Calculated properties

TiIr (space group Pm-3m)
functional: r²SCAN
ε2 at 0.5 eV excluding the intraband (Drude) term: 59
ε2 at 0.75 eV excluding the intraband (Drude) term: 34
ε2 at 1 eV excluding the intraband (Drude) term: 24
ε2 at 1.25 eV excluding the intraband (Drude) term: 18
ε2 at 1.5 eV excluding the intraband (Drude) term: 14
ε2 at 2 eV excluding the intraband (Drude) term: 17

Au6Al2Ge (space group C2/m)
functional: r²SCAN
ε2 at 0.5 eV excluding the intraband (Drude) term: 85
ε2 at 0.75 eV excluding the intraband (Drude) term: 79
ε2 at 1 eV excluding the intraband (Drude) term: 50
ε2 at 1.25 eV excluding the intraband (Drude) term: 39
ε2 at 1.5 eV excluding the intraband (Drude) term: 32
ε2 at 2 eV excluding the intraband (Drude) term: 19

Cu5GaP (space group P4/mmm)
functional: r²SCAN
ε2 at 3 eV excluding the intraband (Drude) term: 11
ε2 at 5 eV excluding the intraband (Drude) term: 7.0

Ca4Tl3Sn (space group P4/mmm)
functional: r²SCAN
ε2 at 0.5 eV excluding the intraband (Drude) term: 59
ε2 at 0.75 eV excluding the intraband (Drude) term: 25
ε2 at 1 eV excluding the intraband (Drude) term: 22
ε2 at 1.25 eV excluding the intraband (Drude) term: 17
ε2 at 1.5 eV excluding the intraband (Drude) term: 11
ε2 at 2 eV excluding the intraband (Drude) term: 5.6

MgAg2In (space group P63/mmc)
functional: r²SCAN
ε2 at 3 eV excluding the intraband (Drude) term: 10
ε2 at 5 eV excluding the intraband (Drude) term: 2.3

Zr3Cu4Zn2 (space group P-3m1)
functional: r²SCAN
ε2 at 0.5 eV excluding the intraband (Drude) term: 55
ε2 at 0.75 eV excluding the intraband (Drude) term: 48
ε2 at 1 eV excluding the intraband (Drude) term: 40
ε2 at 1.25 eV excluding the intraband (Drude) term: 39
ε2 at 1.5 eV excluding the intraband (Drude) term: 25
ε2 at 2 eV excluding the intraband (Drude) term: 15

Ca4Ag2ZnIn (space group R-3m)
functional: r²SCAN
ε2 at 0.5 eV excluding the intraband (Drude) term: 117
ε2 at 0.75 eV excluding the intraband (Drude) term: 24
ε2 at 1 eV excluding the intraband (Drude) term: 8.1
ε2 at 1.25 eV excluding the intraband (Drude) term: 4.6
ε2 at 1.5 eV excluding the intraband (Drude) term: 3.5
ε2 at 2 eV excluding the intraband (Drude) term: 3.2

ScNiRhIn (space group F-43m)
functional: r²SCAN
ε2 at 3 eV excluding the intraband (Drude) term: 14
ε2 at 5 eV excluding the intraband (Drude) term: 7.8

Ba2BiMgO6 (space group Fm-3m)
functional: r²SCAN
ε2 at 3 eV excluding the intraband (Drude) term: 0.96
ε2 at 5 eV excluding the intraband (Drude) term: 0.46

Y6MgIn5 (space group Cmmm)
functional: r²SCAN
ε2 at 0.5 eV excluding the intraband (Drude) term: 15
ε2 at 0.75 eV excluding the intraband (Drude) term: 15
ε2 at 1 eV excluding the intraband (Drude) term: 27
ε2 at 1.25 eV excluding the intraband (Drude) term: 38
ε2 at 1.5 eV excluding the intraband (Drude) term: 38
ε2 at 2 eV excluding the intraband (Drude) term: 24

Fe3Ir (space group Fm-3m)
functional: r²SCAN
ε2 at 0.5 eV excluding the intraband (Drude) term: 47
ε2 at 0.75 eV excluding the intraband (Drude) term: 51
ε2 at 1 eV excluding the intraband (Drude) term: 31
ε2 at 1.25 eV excluding the intraband (Drude) term: 32
ε2 at 1.5 eV excluding the intraband (Drude) term: 30
ε2 at 2 eV excluding the intraband (Drude) term: 23

Y4N3 (space group R-3m)
functional: r2SCAN+rVV10
ε2 at 3 eV excluding the intraband (Drude) term: 2.1
ε2 at 5 eV excluding the intraband (Drude) term: 4.9